Simulation summary

compound	system	method	remark	reaction energy ΔE for V_O (charge 0) + ½F₂ → filled site (charge +1) with EF at the conduction band minimum (negative if favourable) [eV]	reaction energy ΔE for V_O (charge +2) + ½F₂ → filled site (charge +1) with EF at the conduction band minimum (negative if favourable) [eV]
one F atom replacing one O atom in a-InGaZnO₄ at a reduced density of 5.24 g/cm³	O site with d(O–Zn) = 2.00 Å and d(O–In) = 2.04, 2.05 Å in the defect-free cell	HSE06 (relaxed in HSE06)	a learned potential made the glass; not checked against measurements; one site in one model	-3.75	-4.08